DFT results

Mn3As2 in Amm2; r²SCAN; formation energy per atom: -0.27 eV/atom
AlTi3N2 in P63/mmc; r²SCAN; formation energy per atom: -1.51 eV/atom
LiGa3 in I4/mmm, #139, no spin; r²SCAN; formation energy per atom: -0.15 eV/atom
TeCl in Cm; r²SCAN+D4; formation energy per atom: -0.42 eV/atom
VP4 in C2/c, #15; PBEsol; formation energy per atom: -0.44 eV/atom
Mg2IrH3 in Fmm2; r²SCAN; formation energy per atom: -0.35 eV/atom
Bi2(IO3)3(IO4) in P2_12_12_1, #19; r²SCAN; formation energy per atom: -0.61 eV/atom
Hf2Ta3Re in R-3m, #166; r²SCAN+rVV10; formation energy per atom: -0.20 eV/atom
RbAuZn2 in R-3m, #166; LDA; formation energy per atom: -0.18 eV/atom
Suzuki phase Li6MgBr8; r²SCAN; formation energy per atom: -1.73 eV/atom
CsTaO3 in R3m; r²SCAN; formation energy per atom: -2.64 eV/atom
MgAuAl in F-43m, #216; PBE; formation energy per atom: -0.43 eV/atom
Ge6HBr5 in P3m1, #156; vdW-DF-cx; formation energy per atom: -0.32 eV/atom
VSbO4 in Cc, #9; r²SCAN; formation energy per atom: -2.05 eV/atom
Nb3Re3AlSi2 in P-62m, #189; PBE; formation energy per atom: -0.41 eV/atom
Na2ZnGeS4 in I-4, #82; r²SCAN+rVV10; formation energy per atom: -0.98 eV/atom
LaOsGe3 in I4mm; r²SCAN; formation energy per atom: -0.56 eV/atom
La2SnPo in P6_3/mmc, #194, no spin; r²SCAN; formation energy per atom: -1.25 eV/atom
Ca3Y5As4 in P-3m1, #164, no spin; r²SCAN; formation energy per atom: -1.16 eV/atom
PuNi3-type ThFe3; r²SCAN; formation energy per atom: 0.05 eV/atom
Au2Zn2Sb in I4/mmm, #139; PBEsol; formation energy per atom: -0.10 eV/atom
TiO(SO4) in Cmc2_1, #36; r²SCAN+D4; formation energy per atom: -2.26 eV/atom; vs experiment: TiO(SO4) (phase not stated): formation enthalpy -1637 kJ/mol (298 K)
AlSn2TaO6 in P-31c, #163; HSE06; formation energy per atom: -2.31 eV/atom
LiMnAs in P4/nmm, #129; r²SCAN; formation energy per atom: -0.71 eV/atom
TiSiS4 in I-4, #82; r²SCAN+D4; formation energy per atom: -0.98 eV/atom
LiSrCo4P4 in P4/mmm; PBEsol; formation energy per atom: -0.82 eV/atom
Bi2HgSe2Cl4 in C2/m, #12; PBEsol; formation energy per atom: -0.75 eV/atom
SrLa3Cd2 in P4/mmm, #123; r²SCAN; formation energy per atom: -0.24 eV/atom
LaZn3Al in I-4m2, #119; r²SCAN; formation energy per atom: -0.44 eV/atom
Li3IrAl4 in R3m, #160; r²SCAN; formation energy per atom: -0.47 eV/atom
MS2-LiB in P63/mmc; r²SCAN; formation energy per atom: -0.20 eV/atom
BaSrPt in Pnma, #62; r²SCAN; formation energy per atom: -0.65 eV/atom